## tetragonal Ti2MoGe2 (P4/mbm), (101) surface plane, t_film = 12.3 Å
HSE12 results
remark: doubtful: it includes the strain energy of another functional's geometry
surface energy: 2.36 J/m2

## rhombohedral TlInBr3 (R3)
HSE06 hybrid DFT results
calculated widest gap near the Fermi level: 2.329 eV
calculated gap between filled and empty levels: 2.329 eV

## Fe4Pd4Ni (I4/mmm), (001) surface, 3.6 Å film
HISS results
remark: doubtful: the run may have ended in a false, metastable or unconverged electronic or spin state
density of states within about 0.2 eV of the Fermi level: 0.184 states/eV per atom
spin polarisation near the Fermi level: -7.99 %

## copper molybdate-III, substitutional selenium on the copper site (SeCu), 1 of 4 replaced
PBEsol+DMFT results
remark: not the ground state
largest lasting moment of a d shell in the paramagnet: 0.936 μB
largest instantaneous moment of a d shell: 1.662 μB

## tetragonal Ta4Nb3W (P4/mmm), neutral tantalum vacancy defect (VTa) (14-fold site), simulation box of 32 atoms
DFT (PBEsol) results
density of states within about 0.4 eV of the Fermi level: 1.234 states/eV per atom

## tetragonal Yb2Pd2In (P4/mbm)
r2SCAN-L results
density of states within about 0.4 eV of the Fermi level: 0.367 states/eV per atom

## 4Hc-tantalum diselenide
OFR2 results
density of states within about 0.4 eV of the Fermi level: 0.666 states/eV per atom

## V13Pd3 (Amm2), neutral V vacancy (site 3 of 7), 32-atom cell
r2SCAN meta-GGA results
density of states within about 0.4 eV of the Fermi level: 1.069 states/eV per atom